Calculated properties

TiZr2Al [I4/mmm] by DFT (PBEsol) → lowest optical phonon at the zone centre (negative if imaginary) 128.4 cm⁻¹, resistivity from phonons at 300 K (in the basal plane) 35.24 μΩ cm, resistivity from phonons at 300 K (along c) 80.82 μΩ cm, electron-phonon coupling constant λ 0.616, electrons' mean free path at 300 K 2.897 nm